Calculated properties

formula	space group	method	result
Zr2Pd4Zn3	C2/m	r2SCAN	electric field gradient Vzz at Zr 4.36 ×10²¹ V/m²; electric field gradient asymmetry η at the zirconium nucleus 0.22; Zr quadrupolar coupling constant CQ (absolute value) 18.5 MHz; highest ν_NQR(Zr) 5.51 MHz
GaPtMg2Sr	I4mm	r2SCAN	electric field gradient Vzz at Sr 5.55 ×10²¹ V/m²; electric field gradient asymmetry η at the strontium nucleus 0.00; Sr quadrupolar coupling constant CQ (absolute value) 40.9 MHz; highest ν_NQR(Sr) 6.82 MHz; electric field gradient Vzz at Mg -1.00 ×10²¹ V/m²; electric field gradient asymmetry η at the magnesium nucleus 0.53
Ta4SiP	P4/mcc	r2SCAN	electric field gradient Vzz at P 6.49 ×10²¹ V/m²; electric field gradient asymmetry η at the phosphorus nucleus 0.00
C7H9NO2	P-1	r²SCAN+rVV10	electric field gradient Vzz at N -7.88 ×10²¹ V/m²; electric field gradient asymmetry η at the nitrogen nucleus 0.12; N quadrupolar coupling constant CQ (absolute value) 3.90 MHz; highest ν_NQR(N) 3.04 MHz
Ru3MoZr4	P4/mmm	r2SCAN	electric field gradient Vzz at Mo 5.34 ×10²¹ V/m²; electric field gradient asymmetry η at the molybdenum nucleus 0.01; Mo quadrupolar coupling constant CQ (absolute value) 2.84 MHz; highest ν_NQR(Mo) 0.851 MHz
SnTaS4	C2/m	r²SCAN+rVV10	electric field gradient Vzz at Sn 4.84 ×10²¹ V/m²; electric field gradient asymmetry η at the tin nucleus 0.23; electric field gradient Vzz at Ta -11.4 ×10²¹ V/m²; electric field gradient asymmetry η at the tantalum nucleus 0.37; Ta quadrupolar coupling constant CQ (absolute value) 874 MHz; highest ν_NQR(Ta) 185 MHz
Hg2ZnBr6	C2/c	r²SCAN+rVV10	electric field gradient Vzz at Zn -4.62 ×10²¹ V/m²; electric field gradient asymmetry η at the zinc nucleus 0.44; Zn quadrupolar coupling constant CQ (absolute value) 13.6 MHz; highest ν_NQR(Zn) 3.95 MHz
C12H14Cl2N2	Pnnm	r²SCAN+rVV10	electric field gradient Vzz at N -1.48 ×10²¹ V/m²; electric field gradient asymmetry η at the nitrogen nucleus 0.10; N quadrupolar coupling constant CQ (absolute value) 0.734 MHz; highest ν_NQR(N) 0.568 MHz; electric field gradient Vzz at Cl -1.44 ×10²¹ V/m²; electric field gradient asymmetry η at the chlorine nucleus 0.26
C12H8O2	P21/c	r²SCAN+rVV10	electric field gradient Vzz at O -18.2 ×10²¹ V/m²; electric field gradient asymmetry η at the oxygen nucleus 0.20; O quadrupolar coupling constant CQ (absolute value) 11.2 MHz; highest ν_NQR(O) 3.35 MHz
GaIn2Ca	P4/mmm	r2SCAN	electric field gradient Vzz at Ca 0.33 ×10²¹ V/m²; electric field gradient asymmetry η at the calcium nucleus 0.00; Ca quadrupolar coupling constant CQ (absolute value) 0.330 MHz; highest ν_NQR(Ca) 0.071 MHz; electric field gradient Vzz at In 5.92 ×10²¹ V/m²; electric field gradient asymmetry η at the indium nucleus 0.49
Bi4Pd	P4/nbm	r²SCAN+rVV10	electric field gradient Vzz at Pd -2.03 ×10²¹ V/m²; electric field gradient asymmetry η at the palladium nucleus 0.00; Pd quadrupolar coupling constant CQ (absolute value) 32.3 MHz; highest ν_NQR(Pd) 9.70 MHz; electric field gradient Vzz at Bi -12.2 ×10²¹ V/m²; electric field gradient asymmetry η at the bismuth nucleus 0.53
Ba5RhAu2	Pbam	r2SCAN	electric field gradient Vzz at Rh -6.38 ×10²¹ V/m²; electric field gradient asymmetry η at the rhodium nucleus 0.01